Simulation summary

CdTe (F-43m), S on Te's site at the Te core of the 30° Shockley partial, Burgers vector 1/6⟨112⟩, line along ⟨110⟩, glide plane (111), lowest core structure found, one defect per 18.5 Å of line | HSE06 on r2SCAN geometries (remark: not checked against measurements) | most stable charge state at the dislocation core with the Fermi level 57% of the way up the gap 0.00 e | most stable charge state in the bulk with the Fermi level 57% of the way up the gap 0.00 e | (+2/0) transition level above the bulk valence band maximum for the defect at the dislocation core 0.86 eV
bare θ-TaN(0001), ending in Ta, surface Ta atom (bonded to 3 N, and to 2 C and Mo of the adsorbate; level with the adsorbate-free surface's top heavy atom) beside reacted Mo(CO)6 (split into C5MoO5 (on Ta) and CO (on Ta)), coverage 1.12 per nm² | PBEsol ΔSCF on r2SCAN+rVV10 geometries (remark: its lab check passed, but had no case like this; the surface is metastable, as it has a lower form; other products may be lower) | Ta 4f7/2 binding energy shift relative to the substrate peak -0.31 eV
amorphous InGaZnO_x (In/Ga/Zn molar ratio 1/4/1), Ga atom (bonded to 5 O; to 4 O without the defect; 3.46 Å from the defect) at an O vacancy (charge +2; the missing O was bonded to 1 In and 2 Ga; nearest metals In at 1.8 Å, Ga at 2.2 Å, Ga at 2.5 Å, In at 3.2 Å and Ga at 3.5 Å) | DFT (r2SCAN) (remark: not checked against measurements; a learned potential made the glass; includes a lasting rearrangement of the glass; without the cell's charged background, about 0.2 eV higher per unit of positive charge; with the core hole its sign may differ) | Ga 1s BE shift (initial state only) vs. mean Ga BE of the defect-free film 0.12 eV | initial-state ΔBE(Ga 1s) vs. the same atom without the defect 0.35 eV
hydroxylated hexagonal La2O3(0001) at a coverage of 10.0 OH per nm², band of the O-H stretch of hydrogen-bonded OH bonded to two La and Mo (one mode per cell) at the reacting site after the step O-H* + MoO2Cl2 → O-MoO2Cl* + HCl, 1.2 nm² cell | r2SCAN+rVV10 (remark: such values missed their lab check in r2SCAN+rVV10; one of several forms of this termination; the product may have lower forms; rough for a hydrogen-bonded group) | anharmonic frequency (Morse estimate) 3379 cm^-1
aqueous-phase reaction [Zr(OH)2(H2O)6]²⁺ + C6H5NO2 → [Zr(C6H4NO2)(OH)(H2O)5]²⁺ + 2 H2O, ligand, in any protonation state: picolinate | LC-ωPBE-D3(BJ)/SMD//B3LYP-D4 with no outer waters (remark: not checked against measurements, and ωB97M-V/SMD's mean absolute error on binding constants is 9.3 log units) | decimal logarithm of the equilibrium constant K at 25 °C 6.6
the gas-phase protolysis SiH2I2 + CH3C(O)OH → SiH2IOC(CH3)(O) + HI | PW6B95-D3(BJ)//ωB97X-D3(BJ) | ΔH of reaction at 298 K -6.1 kJ/mol
GaN, defect pair of a substitutional P impurity at the N site and a substitutional Be impurity at the Ga site, charge 0, spin 1/2, about Cs symmetry, nucleus: Be with 3 N at 1.73 to 1.74 Å and 1 P at 2.25 Å, part of the defect, 2.25 Å from the atom with the most spin | PBEsol on HSE06 geometries | isotropic hyperfine coupling constant for ⁹Be 1.77 MHz | ⁹Be anisotropic hyperfine parameter b (A∥ = a + 2b) -1.12 MHz | ⁹Be nuclear quadrupolar coupling constant CQ 1.38 MHz | site spin magnetisation (Voronoi-cell integration) 0.056 electrons
hydroxylated m-HfO2(-111) slab with 2.3 singly coordinated and 2.3 bridge-bonded OH groups per nm² of surface, surface O atom (bonded to 3 Hf, and to W of the adsorbate; 1.0 Å below the adsorbate-free surface's top heavy atom) beside intact adsorbed W(NtBu)2(NMe2)2, coverage 0.57 per nm² | PBEsol ΔSCF on r2SCAN+rVV10 geometries (remark: its lab check passed, but had no case like this; at best metastable, as a reacted form is lower) | O 1s core ionization energy (relative to the vacuum level of the surface with no adsorbate, calibrated using one experimental peak) 535.32 eV | O 1s binding energy shift relative to the substrate peak -0.03 eV
non-crystalline Ga-Zn oxide of metal composition Ga:Zn = 1:5, Zn atom (neighbours O at 1.86, 2.07 and 2.14 Å; H at 1.61 Å; nearest metal Ga at 2.77 Å; 1.61 Å from the defect) at interstitial H (charge -1; as H on metal; nearest metals Zn at 1.6 Å, Zn at 1.8 Å, Zn at 3.1 Å, Zn at 3.2 Å and Ga at 3.3 Å) | LAK on r2SCAN geometries (remark: such values missed their lab check; a learned potential made the glass; usually not the lowest form at this charge; the sign means little, as η is near 1) | ⁶⁷Zn quadrupolar coupling constant C_Q -28.6 MHz | η (EFG) 0.93
C interstitial near the nitrided SiO2/4H-SiC interface on the polar faces, 5.9 Å into the 4H-SiC from interface 1, the Si face, (0001), of 4H-SiC against nitrided SiO2, bonded to 1 C + 2 Si at charge +2, bonded to 1 C + 3 Si at charge -2 | TASK (remark: one site in one model; shallow levels aren't counted; its rebonding leaves an atom further out short of a bond) | trap charge state in equilibrium with EF at Ev of 4H-SiC 2 e | defect charge state with the Fermi level at the conduction band edge of 4H-SiC -2 e
amorphous In-Zn oxide (In:Zn = 1:2), O atom (bonded to 1 In and 3 Zn; 2.70 Å from the defect) at an O vacancy with two H 4.3 Å away (charge 0; as two H on metals; the missing O was bonded to 4 In; the metals nearest to the vacant site are In at 2.2 Å, In at 2.7 Å, In at 2.7 Å, In at 2.9 Å and Zn at 3.0 Å) | DFT (r2SCAN) (remark: such values missed their lab check; a learned potential made the glass; includes a lasting rearrangement of the glass) | C_Q(¹⁷O) 2.69 MHz | η (EFG) 0.72
Ge, substitutional Mn, neutral, 3 unpaired electrons, 1e20 defects/cm³ | r2SCAN + T-matrix and Boltzmann transport (remark: this method missed its lab check; leaves out scattering by the defect's spin or reorientation) | κL at 200 K 39.4 W m-1 K-1 | κL at 400 K 23.8 W m-1 K-1 | κL at 600 K 17.3 W m-1 K-1
ZrSiO4 (I41/amd), Al on Si's site, charge +1, spin 1, about C2 symmetry, nucleus: O with 1 Si at 1.63 Å and 2 Zr at 2.14 to 2.28 Å, 2.81 Å from the atom with the most spin, mean of 2 alike | PBEsol on HSE06 geometries (remark: a lower, rearranged state exists; not a gapped ground state in this method) | isotropic hyperfine interaction with the oxygen-17 nucleus -0.95 MHz | A_dip(¹⁷O) (A∥ = A_iso + 2A_dip) -2.38 MHz | CQ(¹⁷O) -2.29 MHz | site spin magnetisation (Voronoi-cell integration) 0.031 electrons
amorphous InGaZnO_x (In/Ga/Zn molar ratio 5/1/6), In atom (bonded to 6 O; 3.63 Å from the defect) at an O vacancy (charge +2; the missing O was bonded to 1 In and 2 Zn; nearest metals In at 2.2 Å, Zn at 2.7 Å, Zn at 2.8 Å, Zn at 2.8 Å and Zn at 3.0 Å) | DFT (r2SCAN) (remark: such values missed their lab check, which had only other elements; a learned potential made the glass; includes a lasting rearrangement of the glass) | ¹¹⁵In C_Q 125 MHz | η (EFG) 0.87
non-crystalline In-Zn oxide of metal composition In:Zn = 1:3, Zn atom (bonded to 4 O; 3.77 Å from the defect) at an O vacancy with one H 3.0 Å away (charge -1; as H on metal; the missing O was bonded to 1 In and 3 Zn; the metals nearest to the vacant site are Zn at 1.4 Å, Zn at 1.5 Å, In at 2.1 Å, Zn at 2.5 Å and Zn at 3.2 Å) | DFT (r2SCAN) (remark: such values missed their lab check; a learned potential made the glass; it may ionize in a larger cell; metals trap two of the electrons, and in HSE06 such forms are almost never as stable as charge +1) | ⁶⁷Zn quadrupolar coupling constant C_Q 18.3 MHz | η (EFG) 0.87
α-cristobalite SiO2(101) slab carrying 4.9 OCH3 per nm² of surface, C atom (in C3H9Si; bonded to 3 H and Si; one of 3 alike) of reacted SiMe3(NMe2) (split into C3H9Si (on O) and C3H9N (with CH3 from the slab, with no bond to the surface)), coverage 0.61 per nm² | r2SCAN ΔSCF on r2SCAN+rVV10 geometries (remark: not checked against measurements; other products may be lower) | shift in carbon 1s binding energy from its value for C bonded to 3 H and one Si in N,N-dimethyltrimethylsilylamine vapour -0.99 eV | ΔBE_initial(C 1s) vs. C bonded to 3 H and Si in SiMe3(NMe2)(g) -0.24 eV | ΔBE_FS(C 1s) (final-state term, vs C bonded to 3 H and Si in gas-phase Me3SiNMe2) -0.75 eV
fluorinated rutile GeO2(110) surface (5.6 terminal and 5.6 bridging F per nm²) after adsorption of 7.5 HF per nm², removal of one surface atom as GeF4(g), 1.07 nm² cell | HSE06//r2SCAN+rVV10 (remark: not checked against measurements; a rebuilt layer, which a real surface needn't reach; an upper bound; sensitive to the slab's thickness) | ΔE_removal at the most favorable site found, with any ligands drawn from the surface 0.11 eV
dissociation of adsorbed Mo(C6H6)2 into adsorbed Mo(C6H6) and C6H6 on the Si-terminated (112) surface of tetragonal MoSi2 carrying 3.6 N(CH3)2 per nm², 1.65 nm² cell | optB88-vdW//rev-vdW-DF2 (remark: the same calculation in rev-vdW-DF2 missed its lab check on clean surfaces' barriers; the barrier may be too high, as the path starts above the reactants' lowest state; only an estimate, as no saddle converged) | forward activation barrier from the adsorbed reactant 2.15 eV | transition-state energy referenced to the vapour-phase reactant 1.21 eV
vapor-phase ligand metathesis of SiHBr3 with SiH4 giving SiH2Br2 and SiH3Br | ωB97M-V//ωB97X-D3(BJ) | κ_Eck at 100 °C for the highest-lying TS 1 | κ_Eck at 200 °C for the highest-lying TS 1 | κ_Eck at 300 °C for the highest-lying TS 1 | κ_Eck at 400 °C for the highest-lying TS 1
clean TiN(100) surface, ordered monolayer of the phosphonic acid C11H23O3P (R-PO(OH)2 → RPO3H* + ½ H2, R = undec-10-enyl), 3.2 molecules per nm², 2 per cell | rev-vdW-DF2 (remark: this kind of calculation missed its lab check; such tilts were far too large) | average tail tilt angle from the surface normal 55 °
threefold-coordinated In atom (two P neighbors, one O neighbor, one dangling bond) near the Al2O3/In-terminated InP(001) interface, 0.4 Å into the InP from interface 2, the lower cation-terminated (001) face of InP against Al2O3, total charge 0, reaction: In-H → H in one of that atom's back bonds | HSE06 + transition-state theory with a kT/h prefactor (remark: one path at one site in one model; the bonds that change differ from those named; the products have a lower arrangement; not checked against measurements) | log10 kr (s⁻¹, ZPE-corrected, T = 125 °C) 3.0 | log10 kr (s⁻¹, ZPE-corrected, T = 400 °C) 7.3
Zr(CH3)Cl3 on Al-terminated D0₂₃-ZrAl3(110) | rev-vdW-DF2 | d_Zr–H of the adsorbed species 2.30 Å | maximum Zr–Cl bond distance in the adsorbate 2.56 Å
Ta diffusion along the (11-21)[1-100] symmetric tilt grain boundary in hcp Ru | DFT (PBEsol) (remark: the same calculation in r2SCAN missed its lab check) | activation energy for diffusion along [1-100] (including any defect formation energy) 3.47 eV | activation energy for diffusion along [11-2-6] (including any defect formation energy) 3.47 eV | change in diffusion activation energy from bulk to boundary (direction of lowest activation energy) -1.89 eV | activation energy of the triple product sδD_gb minus that of bulk diffusion (easiest direction) -2.23 eV
a free-standing (0001) film of 7 cation layers cut from wurtzite (P63mc) ZnO, 2×2 cell, with 2 × (OH⁻ added on the positive face and H⁺ added on the negative face), doped with 2 N for O and 1 O vacancy per 36 Å² cell, dopants in the outermost cation layer at the polarization's positive face | LDA on r2SCAN+rVV10 geometries (remark: the same calculation in r2SCAN+rVV10 missed its lab check; unsure, as the film's gap is nearly or fully closed in r2SCAN+rVV10 with the dopants in the middle) | segregation energy relative to the middle of the film (negative if favorable) -1.946 eV per N
InGaZnO4, primary knock-on oxygen atom, layered, Ga/Zn-ordered structure, axes b < a < c, bonded to 3 In and 1 Zn, 182-atom cell at 0 K, kicked about 3° off [-100], 30° from pointing at a bonded neighbour, on a line that passes 1.1 Å from the In atom 1.9 Å ahead, one trajectory after a recoil of 17.2 eV | r2SCAN molecular dynamics (remark: may be off, as a trajectory didn't conserve energy well; may depend on the k-points and the cell's size) | PE at 28.41 fs, referenced to the perfect lattice 9.02 eV | PE at 42.45 fs, referenced to the perfect lattice 10.48 eV | PE at 62.72 fs, referenced to the perfect lattice 12.84 eV
zinc-blende GaAs (F-43m), As on Ga's site next to Be on Ga's site, charge 0, spin 1/2, about Cs symmetry, nucleus: Be with 4 As at 2.27 to 2.29 Å, part of the defect, 6.31 Å from the atom with the most spin | DD-PBE0 on HSE06 geometries | isotropic hyperfine coupling constant for ⁹Be -0.07 MHz | ⁹Be anisotropic hyperfine parameter b (A∥ = a + 2b) -0.18 MHz | ⁹Be nuclear quadrupolar coupling constant CQ 0.18 MHz | site spin magnetisation (Voronoi-cell integration) 0.011 electrons
organosilicate glass (SiCOH) in porous form (methyl:Si = 2:3, cell formula Si27C18O45H54), reaction Si-CH3 + CH3OH → Si-OCH3 + CH4 of one molecule with one Si-CH3 bond, at one 1.84 Å bond picked as typical, with the attacked Si bonded to 3 O and 1 C, and the leaving C to 3 H and 1 Si at angles of 111°, 111° and 111° to the bond | r2SCAN on r2SCAN+rVV10 geometries (remark: not checked against measurements; the glass is a bond-switching model) | reactant complex energy with respect to the isolated molecule and the empty glass -0.24 eV
SiH2Cl adsorbed on Si-terminated MnP-type RhSi(011) (axes b < a < c) precovered with 4.4 PF3 per nm², 1.58 nm² cell | RPBE//rev-vdW-DF2 (remark: the same calculation in rev-vdW-DF2 missed its lab check on clean surfaces) | ΔE_form with SiH4, HCl and H2 gases as the energy reference 0.11 eV
amorphous In-Ga oxide (In:Ga = 2:1), O atom (bonded to 2 In and 1 Ga; 3.36 Å from the defect) at an O vacancy (charge +2; the missing O was bonded to 3 In; nearest metals In at 2.3 Å, In at 2.6 Å, Ga at 2.9 Å, In at 3.3 Å and Ga at 3.4 Å) | HSE06 on r2SCAN geometries (remark: such values missed their lab check; a learned potential made the glass) | C_Q(¹⁷O) 6.19 MHz
Mo(110), with half a layer of O in threefold hollows (2×1), then modified (added F: 7.2 per nm²), recoil ejection of MoO from the surface, kick along the outward normal to the group MoO as a whole with ligands that it shared with its neighbours, which has 10 Mo-Mo, 1 Mo-F, 1 Mo-O and 2 O-Mo bonds to the surface and whose Mo lies 1.42 Å below the highest atom, 1.12 nm² cell at 0 K | r2SCAN molecular dynamics (remark: this method missed its lab check on differences between elements' cohesive energies; it probably has to squeeze past another atom; the threshold for a recoil of one of its atoms alone could be quite different) | Eth (Mo ejected as MoF) 14.9 eV
HfO2/SiO2 on s-Si0.5Ge0.5(001) (pseudomorphic to Si), model's 6 O atoms bonded to one Hf and one Si in the amorphous SiO2 on the channel's lower face in a stack | PBEsol on HSE06 geometries (remark: atoms' shifts narrowly missed their lab check; one small model of the interface; the alloy is an ordered stand-in; includes this model's interface dipole) | average initial-state O 1s core-level shift relative to the mean binding energy inside the amorphous SiO2 on the top surface of the channel -0.72 eV | minimum O 1s core-level binding-energy shift (initial-state approximation, referenced to the mean inside the amorphous SiO2 layer on the upper face of the channel) -0.83 eV | highest initial-state ΔEB(O 1s) relative to the mean EB inside the amorphous SiO2 layer on the upper side of the channel -0.55 eV
additional Ag atom in phosphosilicate glass (PSG) containing one P atom for every eight Si atoms, charge 0, mean over cells' lowest sites | r2SCAN+rVV10 on r2SCAN geometries (remark: not checked against measurements; the glass is a bond-switching model) | E_sol (ref. bulk Ag) 2.60 eV | solution energy relative to a free Ag atom -0.57 eV